DFT results

According to HISS, a technetium-on-hafnium substitution in baddeleyite-type hafnia (net spin 0 μB at charge -3 and 1 μB at charge -4, in a metastable form at charge -3) (remark: one charge is never the lowest (negative U); a lower electronic state was found; such values missed their lab check) has a relaxation energy (charge -3, from the geometry of charge -4) of 1.03 eV, a Huang Rhys factor (charge -3, from the geometry of charge -4) of 32, an effective phonon energy (charge -3, along the -3/-4 configuration coordinate) of 26 meV, a relaxation energy (charge -4, from the geometry of charge -3) of 1.07 eV, a Huang Rhys factor (charge -4, from the geometry of charge -3) of 31 and an effective phonon energy (charge -4, along the -3/-4 configuration coordinate) of 28 meV.

According to HSE, a rhodium interstitial in c-silicon (net spin 1 μB at charge 0 and 0 μB at charge -1) (remark: such values missed their lab check) has a relaxation energy (charge 0, from the geometry of charge -1) of 0.23 eV, a Huang Rhys factor (charge 0, from the geometry of charge -1) of 20, an effective phonon energy (charge 0, along the 0/-1 configuration coordinate) of 12 meV, a relaxation energy (charge -1, from the geometry of charge 0) of 0.08 eV, a Huang Rhys factor (charge -1, from the geometry of charge 0) of 8.0 and an effective phonon energy (charge -1, along the 0/-1 configuration coordinate) of 10 meV.

At the DD-r2SCAN level, S on O's site in alpha-quartz SiO2 [P3221] (net spin 1 μB at charge +1 and 0 μB at charge 0) (remark: such values missed their lab check) shows a relaxation energy (charge +1, from the geometry of charge 0) of 1.14 eV, a Huang Rhys factor (charge +1, from the geometry of charge 0) of 21, an effective phonon energy (charge +1, along the +1/0 configuration coordinate) of 45 meV, a relaxation energy (charge 0, from the geometry of charge +1) of 1.19 eV, a Huang Rhys factor (charge 0, from the geometry of charge +1) of 20 and an effective phonon energy (charge 0, along the +1/0 configuration coordinate) of 50 meV.

According to HSE, Rh on Si's site in beta-Si3N4 [P63/m] (net spin 1 μB at charge -2 and 0 μB at charge -3, in a metastable form at charge -2) (remark: one charge is never the lowest (negative U); the spin is unsure; a lower electronic state was found; such values missed their lab check) has a relaxation energy (charge -2, from the geometry of charge -3) of 1.81 eV and a relaxation energy (charge -3, from the geometry of charge -2) of 1.25 eV.

According to HSE, a platinum interstitial in wurtzite gallium(III) nitride [P6₃mc, No. 186] (net spin 1 μB at charge +1 and 0 μB at charge 0) (remark: such values missed their lab check) has a relaxation energy (charge +1, from the geometry of charge 0) of 0.57 eV, a Huang Rhys factor (charge +1, from the geometry of charge 0) of 19, an effective phonon energy (charge +1, along the +1/0 configuration coordinate) of 24 meV, a relaxation energy (charge 0, from the geometry of charge +1) of 0.68 eV, a Huang Rhys factor (charge 0, from the geometry of charge +1) of 20 and an effective phonon energy (charge 0, along the +1/0 configuration coordinate) of 30 meV.

According to DD-r2SCAN, a zinc-on-silicon substitution in sinoite (disilicon dinitride oxide) (net spin 1 μB at charge -1 and 0 μB at charge -2) (remark: such values missed their lab check) has a relaxation energy (charge -1, from the geometry of charge -2) of 1.02 eV, a Huang Rhys factor (charge -1, from the geometry of charge -2) of 17, an effective phonon energy (charge -1, along the -1/-2 configuration coordinate) of 52 meV, a relaxation energy (charge -2, from the geometry of charge -1) of 1.15 eV, a Huang Rhys factor (charge -2, from the geometry of charge -1) of 17 and an effective phonon energy (charge -2, along the -1/-2 configuration coordinate) of 58 meV.

At the DD-r2SCAN level, Ga on Si's site next to a vacancy of Si in zinc-blende SiGe [F-43m] (an ordered alloy, net spin 0 μB at charge +1 and 1 μB at charge 0) (remark: the same atoms are lower as another defect; such values missed their lab check) shows a relaxation energy (charge +1, from the geometry of charge 0) of 0.11 eV, a Huang Rhys factor (charge +1, from the geometry of charge 0) of 15, an effective phonon energy (charge +1, along the +1/0 configuration coordinate) of 7 meV, a relaxation energy (charge 0, from the geometry of charge +1) of 0.10 eV, a Huang Rhys factor (charge 0, from the geometry of charge +1) of 14 and an effective phonon energy (charge 0, along the +1/0 configuration coordinate) of 7 meV.

According to HISS, a lithium-on-gallium substitution in beta-gallium(III) oxide [C2/m, No. 12] (on the Ga site with 4 O neighbours at a mean 1.84 Å, net spin 1 μB at charge -1 and 0 μB at charge -2, in a metastable form at charge -2) (remark: such values missed their lab check) has a relaxation energy (charge -1, from the geometry of charge -2) of 1.47 eV, a Huang Rhys factor (charge -1, from the geometry of charge -2) of 35, an effective phonon energy (charge -1, along the -1/-2 configuration coordinate) of 38 meV, a relaxation energy (charge -2, from the geometry of charge -1) of 1.54 eV, a Huang Rhys factor (charge -2, from the geometry of charge -1) of 33 and an effective phonon energy (charge -2, along the -1/-2 configuration coordinate) of 42 meV.

At the HISS level, an oxygen-on-carbon substitution neighboring a silicon vacancy in 4H-silicon carbide (on the hexagonal site of C and the quasi-cubic site of Si, net spin 1 μB at charge +1 and 2 μB at charge 0) (remark: may be a broken-symmetry spin state; such values missed their lab check) shows a relaxation energy (charge +1, from the geometry of charge 0) of 0.38 eV, a Huang Rhys factor (charge +1, from the geometry of charge 0) of 5.5, an effective phonon energy (charge +1, along the +1/0 configuration coordinate) of 61 meV, a relaxation energy (charge 0, from the geometry of charge +1) of 0.31 eV, a Huang Rhys factor (charge 0, from the geometry of charge +1) of 4.7 and an effective phonon energy (charge 0, along the +1/0 configuration coordinate) of 56 meV.

According to r²SCAN, a selenium-on-oxygen substitution in IGZO [P2/m, No. 10] (with its cations ordered, on the O site with 1 Ga + 3 In neighbours at a mean 2.15 Å, net spin 0 μB at charge +4 and 1 μB at charge +3) (remark: it has rearranged away from the named sites; one charge is never the lowest (negative U); an unsure charge correction; from an extrapolated curve; such values missed their lab check) has a relaxation energy (charge +4, from the geometry of charge +3) of 2.06 eV, a Huang Rhys factor (charge +4, from the geometry of charge +3) of 62, a relaxation energy (charge +3, from the geometry of charge +4) of 1.44 eV and a Huang Rhys factor (charge +3, from the geometry of charge +4) of 78.

At the r²SCAN level, an iridium-on-aluminum substitution in alpha-aluminum oxide [R3̄c, No. 167] (net spin 2 μB at charge -2 and 1 μB at charge -3) (remark: one charge is never the lowest (negative U); the spin is unsure; from an extrapolated curve; such values missed their lab check) shows a relaxation energy (charge -3, from the geometry of charge -2) of 3.05 eV.

According to HSE, O on Ge's site in diamond-cubic Ge [Fd-3m] (net spin 0 μB at charge 0 and 1 μB at charge -1) (remark: it has rearranged away from the named sites; such values missed their lab check) has a relaxation energy (charge 0, from the geometry of charge -1) of 0.11 eV, a Huang Rhys factor (charge 0, from the geometry of charge -1) of 9.9, an effective phonon energy (charge 0, along the 0/-1 configuration coordinate) of 11 meV, a relaxation energy (charge -1, from the geometry of charge 0) of 0.11 eV, a Huang Rhys factor (charge -1, from the geometry of charge 0) of 10 and an effective phonon energy (charge -1, along the 0/-1 configuration coordinate) of 11 meV.